Task: estimate the vdW-DF2 result for monoclinic Al₃In₂As₂Sb₃ (space group #8).
Answer: mean electron effective mass 0.04 m_e

Q: What does GAM give for the (101̄0) face of rhombohedral Sc₄PdCu₂Ga (space group #166) (film thickness 5.3 Å)?
A: The calculated band gap is 0.0 eV.

Q: What does N12 give for In on the Cd site in orthorhombic Na₂YbCdSb₂ (space group #26) (1 out of 4) (remark: 4f levels left out)?
A: The calculated gap between filled and empty levels is 0.000 eV.

Q: What does r²SCAN give for tetragonal Hf₂MnIr (space group #123)?
A: The density of states within about 0.4 eV of the Fermi level is 0.318 states/eV per atom.

Q: What does PBEsol give for neutral Rh on the In site in tetragonal Rh₂PtIn (space group #123) (relative to the pure elements, supercell of 32 atoms)?
A: The formation energy is 0.8 eV.

Q: What does MS2 give for monoclinic In₂Ga₃BAs₆ (space group #6)?
A: The median energy of the optical transitions is 3.902 eV.

Q: What does PET-OMat-S (machine-learned potential) give for Ag on the Ge site in rhombohedral GeBi₂Te₄ (space group #166) (1 out of 4) (remark: doubtful: it includes the strain energy of another functional's geometry)?
A: The substitution energy is 0.2 eV.

Task: estimate the PBEsol result for the (001) face of monoclinic V₈Mo₃ (space group #12) (film thickness 11.3 Å).
Answer: work function 4.1 eV

Task: estimate the r²SCAN result for InGa4Sb5 (space group Imm2) (remark: doubtful: the gap is so narrow that the bands may be inverted).
Answer: mean electron effective mass 0.02 m_e

Q: What does HSE06 give for the (100) face of orthorhombic YNiAl₂ (space group #65) (film thickness 6.2 Å)?
A: The density of states within about 0.2 eV of the Fermi level is 0.568 states/eV per atom.

Q: What does r²SCAN+D3(BJ) give for Hf3STe5 (space group P3m1)?
A: The density of states within about 0.4 eV of the Fermi level is 0.170 states/eV per atom.

Task: estimate the r²SCAN result for the (110) face of cubic cesium hexafluorotitanate(IV) (space group #225) (film thickness 6.4 Å).
Answer: electron affinity 3.0 eV

Q: What does r²SCAN give for the (100) face of tetragonal In₈Al (space group #139) (film thickness 15.2 Å)?
A: The work function is 4.0 eV.

Q: What does rev-vdW-DF2 give for tetragonal BaPt₂As (space group #122)?
A: The calculated band gap is 0.0 eV.

Task: estimate the r²SCAN result for the (101) face of cubic Ti₆CSb₂ (space group #225) (film thickness 9.6 Å).
Answer: surface energy 1.4 J/m2

Task: estimate the PBEsol result for a (001) film of TiGe (about 9 Å thick, with Si for the outermost Ti).
Answer: work function 4.6 eV

Q: What does PBEsol give for hexagonal Hf₃PdCoCuAl₃ (space group #174) (remark: doubtful: the average over energy may be far from the value at the Fermi level itself, and can even change the other way)?
A: The density of states within about 0.4 eV of the Fermi level is 0.439 states/eV per atom.

Task: estimate the PBEsol+DMFT result for rhombohedral NaRhSe₂ (space group #166).
Answer: largest lasting moment of a d shell in the paramagnet 0.000 μB and largest instantaneous moment of a d shell 1.161 μB

Q: What does DD-r²SCANH give for the neutral O self-interstitial in monoclinic dithallium carbonate (space group #12) (36 atoms/cell)?
A: The calculated widest gap near the Fermi level is 3.852 eV and the calculated gap between filled and empty levels is 3.852 eV.

Task: estimate the r²SCAN result for a (001) film of NbRh (roughly 11 Å in thickness, outermost Nb sites occupied by Ta).
Answer: calculated band gap 0.0 eV

Q: What does GAM give for Co on the Al site (site 1 of 3) in monoclinic Cu₃GaAl₂Se₆ (space group #5) (1 out of 8) (remark: doubtful: it includes the strain energy of another functional's geometry)?
A: The substitution energy is 1.2 eV.

Task: estimate the r²SCAN+D3(BJ)-ATM result for a neutral Pd-on-Sb antisite (5-fold site) in La2Pd4BiSb3 (space group P-4m2) (30-atom cell, from the pure elements).
Answer: formation energy 2.2 eV

Task: estimate the MS-PBEl result for Ti12RuSi23 (space group P2).
Answer: density of states within about 0.4 eV of the Fermi level 0.403 states/eV per atom

Q: What does PET-OMat-S (machine-learned potential) give for monoclinic Rb₂ZrCl₂I₄ (space group #12)?
A: The formation energy is -1.6 eV/atom.

Task: estimate the mBEEF result for the (100) face of tetragonal TaMoO₄ (space group #109) (film thickness 3.4 Å) (remark: doubtful: it includes the strain energy of another functional's geometry).
Answer: surface energy 1.4 J/m2

Q: What does r²SCAN+rVV10 give for Ga on the Co site in cubic Laves phase NbCo₂ (1 out of 16)?
A: The substitution energy is -1.0 eV.

Task: estimate the rVV10 result for a sheet of Zr3VSe8 (space group R-3m) (2 layers).
Answer: work function 5.6 eV

Task: estimate the r²SCAN+D3(BJ) result for the (110) face of tetragonal TiVO₄ (space group #109) (film thickness 11.4 Å).
Answer: ionization energy 5.8 eV

Task: estimate the PBEsol result for the (110) face of tetragonal Hf₅Co₄Zn (space group #123) (film thickness 4.4 Å).
Answer: mean distance to the nearest neighbour 2.478 Å, distance between the film's outermost nuclei 2.247 Å and shortest distance between two atoms 2.412 Å

Q: What does r²SCAN give for orthorhombic ScNi₄Pt (space group #65) (remark: doubtful: the cell and its end members may not have kept one structure)?
A: The energy of mixing from ScNi5 and ScPt5 in the P6/mmm structure is -58.22 meV/atom.

Task: estimate the r²SCAN result for Co on the Cu site in cubic MgHfNiCu (space group #216) (1 out of 8).
Answer: substitution energy -0.1 eV

Task: estimate the PBEsol result for α-V2O5 (space group Pmmn).
Answer: calculated band gap 1.8 eV
As measured, it has a band gap of 2.23 eV.